First-principles data

AlTiC₂ (P4/mmm, no. 123) by r2SCAN -> ρ_ab (phonon-limited, 300 K) 19.87 uOhm cm, c-axis resistivity due to electron-phonon scattering at room temperature 18.09 uOhm cm, electron-phonon coupling strength λ 0.663, average distance an electron travels between collisions at room temperature 4.488 nm